With DFT-HSE06, we obtain for Ge substituting for O (site 2 of 4) in CaAl2O4 (P21/m) (1 in 32) a relative change in mean atomic volume of 5.211 %. Calculations on the (100) surface of PtPd3Ni4 (I4/mmm) (5.7 Å film) with EAM (force field) yield a surface energy σ of 1.8 J m⁻².